DFT results

* silver segregated at the Mo(110)∥Ru(0001) coincidence interface, 1.05 nm² of interface per solute atom, supercell with 15:16 surface cells, rotation angle 24.7°, in-plane strains in Ru of 3% and 0.9%: r2SCAN (remark: this method missed its lab check; an idealized interface, with no sites tried inside the Ru) Rice-Wang strengthening energy per solute atom (positive = strengthening, negative = embrittling), solute remaining on the Mo surface -1.23 eV, Δ(2γ_int), solute on the Mo fracture surface -0.19 J/m2
* hafnium at the coincidence-lattice interface of molybdenum (110) with the nitrogen-terminated (111) face of TiN, one solute per 0.98 nm² of interface, lattice-matched at 14:13 surface cells with a 0.8° twist, mismatch strain of 0.2% and -2.7% taken up by TiN: PBEsol (remark: the same calculation in r2SCAN missed its lab check; an idealized interface, with no sites tried inside the TiN; the fracture surfaces are metastable) Δ(2γ_int) per solute atom in the Rice-Wang model, solute on the TiN fracture surface (negative = embrittling) -3.08 eV
* La segregated at the Σ9 (221)[1-10] symmetric tilt grain boundary in bcc Mo, solute coverage of one atom per 0.89 nm²: r2SCAN (remark: only its sign was checked against measurements) Rice-Wang change in work of separation per solute atom, solute left in its as-cleaved position (negative if embrittling) -1.39 eV, segregation-induced change in ideal work of fracture per unit area, solute staying at its as-cleaved site -0.25 J/m2
* C at the Σ17 (530)[001] symmetrical tilt grain boundary in body-centred cubic W, solute coverage of one atom per 0.88 nm²: RPBE (remark: only its sign in r2SCAN was checked against measurements) change in ideal work of separation per segregant atom, Rice-Wang thermodynamic model, segregant at its most favourable site on either fracture surface (negative if embrittling) -0.66 eV
* Nb-doped Σ3 (112)[1-10] symmetric tilt grain boundary of fcc Cu, solute coverage of one atom per 0.63 nm²: PBEsol (remark: only its sign in r2SCAN was checked against measurements) Rice-Wang change in work of separation per solute atom, solute left in its as-cleaved position (negative if embrittling) 0.42 eV
* Mn substituting for Co at the Σ5 (310)[001] symmetric tilt grain boundary in fluorite CoSi2, solute coverage of one atom per 0.89 nm²: PBEsol (remark: not checked against measurements; the fracture surfaces are metastable) change in ideal work of separation per segregant atom, Rice-Wang thermodynamic model, segregant at its most favourable site on either fracture surface (negative if embrittling) -0.32 eV